DFT results

formula	space group	theory	result	experiment
ScPtP	F-43m	r²SCAN+rVV10, under hydrostatic pressure	bulk modulus under hydrostatic pressure 143 GPa	-
Mg<sub>2</sub>Ni<sub>5</sub>O<sub>8</sub>	Immm, #71	r²SCAN+U	volumetric mass density 5.56 g/cm3; electronic DOS g(E<sub>F</sub>) 0.183 per eV per atom	-
NiTi(BO<sub>3</sub>)<sub>2</sub>	R-3, #148	PBE	average volume per atom 9.2 Å³ per atom	-
CuMoSe<sub>2</sub>	Cm, #8	r2SCAN	largest local moment 0.83 Bohr magnetons; magnetization 0.00 T	-
Co<sub>9</sub>P	Cmcm, #63	r2SCAN	calculated E<sub>gap</sub> 0.00 eV	-
FeScO2(OH)2	Cc	r²SCAN+U	volumetric mass density 3.88 g/cm3	-
Rb2SnTe5	I4/mcm	r²SCAN+rVV10	volumetric mass density 5.28 g/cm3; formation energy with respect to competing phases -25 meV/atom; cohesive energy (E<sub>coh</sub>) 2.87 eV per atom	Rb2SnTe5 (tetragonal): density = 5.31 g/cm³ (X-ray density)
LiAu<sub>2</sub>As	C2, #5	PBE	volumetric mass density 9.83 g/cm3; formation energy with respect to competing phases 12 meV/atom; cohesive energy (E<sub>coh</sub>) 2.99 eV per atom	-
Sr3Cr2W2O12	R3m	r2SCAN	enthalpy of formation -2.77 eV per atom	-
LaTiO3	Imma	r2SCAN	volumetric mass density 6.31 g/cm3; cohesive energy (E<sub>coh</sub>) 6.94 eV per atom; electronic DOS g(E<sub>F</sub>) 0.361 per eV per atom	-
RbOH·H<sub>2</sub>O	Cmc2<sub>1</sub>, #36	r²SCAN+rVV10	average volume per atom 11.5 Å³ per atom	-
Li<sub>6</sub>Mn<sub>3</sub>Sn<sub>5</sub>O<sub>16</sub>	Pc, #7	r²SCAN+U	average volume per atom 11.5 Å³ per atom	-